Calculated properties

We ran r²SCAN on OsBe$_4$Si in F$\bar{4}$3m and found that its electric field gradient (EFG) V$_{zz}$ at osmium nuclei is 0.00 ×10²¹ V/m², its electric field gradient (EFG) V$_{zz}$ at beryllium nuclei is -0.16 ×10²¹ V/m², its EFG asymmetry (Be) is 0.00, its size of the Be NMR quadrupolar coupling C$_Q$ is 0.209 MHz, its Be NQR frequency ν$_{NQR}$ (highest line) is 0.105 MHz and its electric field gradient (EFG) V$_{zz}$ at silicon nuclei is 0.00 ×10²¹ V/m².
We ran r²SCAN on cubic ErCu4Ag in #216 and found that its reflectance at 450 nm is 54 %, its reflectance at 550 nm is 63 %, its reflectance at 633 nm is 57 % and its reflectance at 650 nm is 55 %.
When La6Bi2ON in Fm-3m is calculated with r²SCAN+rVV10, the electric field gradient (EFG) V$_{zz}$ at lanthanum nuclei is -23.1 ×10²¹ V/m², the EFG asymmetry (La) is 0.00, the size of the La NMR quadrupolar coupling C$_Q$ is 115 MHz, the La NQR frequency ν$_{NQR}$ (highest line) is 24.6 MHz, the electric field gradient (EFG) V$_{zz}$ at bismuth nuclei is 0.00 ×10²¹ V/m² and the electric field gradient (EFG) V$_{zz}$ at oxygen nuclei is 0.00 ×10²¹ V/m².
When Sr$_2$Ir$_3$CuAs$_4$ in P$\bar{4}$m2 is calculated with r²SCAN, the electric field gradient (EFG) V$_{zz}$ at strontium nuclei is -1.31 ×10²¹ V/m², the EFG asymmetry (Sr) is 0.47, the size of the Sr NMR quadrupolar coupling C$_Q$ is 9.69 MHz, the Sr NQR frequency ν$_{NQR}$ (highest line) is 1.59 MHz, the electric field gradient (EFG) V$_{zz}$ at copper nuclei is 1.75 ×10²¹ V/m² and the EFG asymmetry (Cu) is 0.00.
When Sc$_4$GaSnN in Cmcm is calculated with r²SCAN, the bare plasma frequency ω$_{pl}$ is 1.05 eV, the Fermi velocity v$_F$ (rms) is 3.05 ×10⁵ m/s, the product of electrical resistivity ρ and carrier mean free path λ is 148 ×10⁻¹⁶ Ω m², the min. plasma freq. is 0.87 eV, the max. plasma freq. is 1.32 eV and the resistivity–mean free path product along the best axis is 101 ×10⁻¹⁶ Ω m².
We ran r²SCAN on La$_2$Ag$_2$Si$_3$ in Cmcm and found that its number of electrons in occupied 5d states per La atom is 2.3, its centre of gravity of the occupied La 5d states with respect to the Fermi energy is -2.61 eV, its number of electrons in occupied 4f states per La atom is 0.2, its centre of gravity of the occupied La 4f states with respect to the Fermi energy is -2.09 eV, its number of electrons in occupied 4d states per Ag atom is 9.7 and its centre of gravity of the occupied Ag 4d states with respect to the Fermi energy is -5.45 eV.
When CaSc$_3$Ag$_4$ in P4/mmm is calculated with r²SCAN, the average QTAIM atomic volume of Ca is 13.6 Å^3, the average QTAIM atomic volume of Sc is 12.7 Å^3 and the average QTAIM atomic volume of Ag is 29.0 Å^3.
When Ba$_7$AuBi$_2$O$_2$ in I4/mmm is calculated with r²SCAN+rVV10, the enthalpy of formation is -1.56 eV per atom.